crystal & symmetry & system & functional & surface formation energy [J m⁻²] \\
\hline
(0001) ordered WSe$_{0.5}$S$_{1.5}$ surface & P$\bar{3}$m1, #164 & - & r2SCAN+rVV10 & 0.2 \\
(111) OsAl$_{12}$ surface & Im$\bar{3}$, #204 & - & r²SCAN & 1.1 \\
(100) LiCuSb surface & F$\bar{4}$3m, #216 & - & r²SCAN & 0.9 \\
LaPt2In & P63/mmc & (10-12) surface, another cut & r²SCAN & 1.1 \\
(0001) PbMgI$_{4}$ surface & P$\bar{3}$m1, #164 & - & r2SCAN+rVV10 & 0.1 \\
In$_{2}$O$_{3}$ (indium(III) oxide) & P$\bar{3}$m1, #164 & (0001)-oriented surface & r2SCAN+rVV10 & 0.6 \\